First-principles data

crystal	space group	system	method	remark	result
In2S2Se	C2, monoclinic	(100) face, 4.9 Å slab	PBEsol+D3(BJ)	doubtful: it includes the strain energy of another functional's geometry	surface energy per unit area 0.61 J/m²
H2NaO2Rb	Pm, monoclinic	nitrogen substitutional on oxygen (N_O) (6-fold site), 1 out of 12	DFT-PBEsol	-	unit cell dimension a 4.221 angstrom; b 4.042 angstrom; unit-cell parameter c 5.867 angstrom; average distance from the dopant site to its nearest neighbor 1.048 angstrom; per-atom volume change ΔV/V0 0.264 %
SSeSn	Cm, monoclinic	isolated sheet, 2L	rev-vdW-DF2	doubtful	ionization potential (IP) 6.31 eV
CdMg2Te4Zn	Cm, monoclinic	-	DFT (r2SCAN)	-	unit cell dimension a 16.78 angstrom; b 4.516 angstrom; unit-cell parameter c 7.828 angstrom; interaxial angle β in the conventional cell 117.8 deg